DFT results

Calculations on monoclinic YVF₅ [C2/c] with r2SCAN+U yield a G-modulus of 35.0 GPa, a Young's modulus of elasticity of 93.3 GPa, a Poisson's coefficient ν of 0.33, a mass density of 3.69 g cm⁻³, a bulk modulus of elasticity of 93.2 GPa and a universal anisotropy index A^U of 5.6. Calculations on trigonal SrCaNi₂P₂ [P3̄m1] with r2SCAN meta-GGA yield a mean Sr Bader volume of 18.2 Å^3, a mean Ca Bader volume of 13.2 Å^3, a mean Ni Bader volume of 16.7 Å^3 and a mean P Bader volume of 23.8 Å^3. Calculations on cubic TlUO₃ [Pm3̄m] with r2SCAN+U yield a hull distance of 0.0 meV/atom and a mass density of 10.01 g cm⁻³. Calculations on Ti3Nb3Sb2 [R32] with r2SCAN meta-GGA yield an average Bader charge of Ti of 0.99 e, an average Bader charge of Nb of -0.02 e and an average Bader charge of Sb of -1.45 e.